At the rev-vdW-DF2 level, adsorbed MoO(H2O)(NH2) on β-phase Mo2N(001) with a mixed Mo–N termination shows a net charge of the adsorbed species by Bader analysis of -0.54 e, a ΔWF on adsorption, 1.08 nm² per adsorbate of -0.78 eV and an upper end of the adsorbate's harmonic vibrational spectrum of 3687 1/cm. According to r2SCAN+rVV10, adsorbed SiH4 on a bare α-MoO3 (010) surface (coverage 0.77 per nm², intact) (remark: at best metastable, as a reacted form is lower in r2SCAN+rVV10) has a net charge of the adsorbed species by Bader partitioning of 0.03 e and an adsorbate-induced shift of the vacuum level of -0.07 eV. At the rev-vdW-DF2 level, CHCHCHCO adsorbed on Cu(111) shows a net charge of the adsorbed species by Bader analysis of -0.96 e, a ΔWF on adsorption, 0.9 nm² per adsorbate of -0.28 eV and an upper end of the adsorbate's harmonic vibrational spectrum of 3033 1/cm. According to r2SCAN+rVV10, CH2F2 adsorbed on silanol-terminated α-quartz SiO2(0001), 9.7 geminal Si–OH nm⁻² (coverage 0.70 per nm², intact) has a net charge of the adsorbed species by Bader partitioning of -0.01 e and an adsorbate-induced shift of the vacuum level of -0.35 eV. At the rev-vdW-DF2 level, BHF_ads on iridium (111) shows a net charge of the adsorbed species by Bader analysis of 0.18 e, a ΔWF on adsorption, 1.03 nm² per adsorbate of 0.09 eV and an upper end of the adsorbate's harmonic vibrational spectrum of 2477 1/cm. According to r2SCAN+rVV10, BF3 adsorbed on the hydroxylated anatase TiO2 (001) surface (4.7 terminal OH nm⁻²) (coverage 0.78 per nm², intact) (remark: the real surface's reconstruction is left out) has a net charge of the adsorbed species by Bader partitioning of -0.06 e and an adsorbate-induced shift of the vacuum level of 0.70 eV. At the r2SCAN+rVV10 level, atomic H adsorbed on θ-TaN(0001), with a full layer of NH in the places of the next N (coverage 1.12 per nm²) (remark: an idealized termination) shows a net charge of the adsorbed species by Bader partitioning of -0.47 e, a Δφ upon adsorption of -0.04 eV and an adsorbate spin magnetic moment from Hirshfeld partitioning (absolute value) of 0.00 μ_B. According to r2SCAN+rVV10, BMe3 adsorbed on bare Ru(0001) (coverage 0.99 per nm², intact) has a net charge of the adsorbed species by Bader partitioning of -0.29 e and a Δφ upon adsorption of -0.85 eV.